Computed values

compound	space group	theory	result
Na2BePbP2	#156	GGA-PBEsol	lowest optical-branch frequency at the BZ center (negative for an imaginary mode) 47.80 cm⁻¹
CdZr2Mo	P4/mmm	LAK	DOS within ~0.2 eV of EF 0.821 states/eV per atom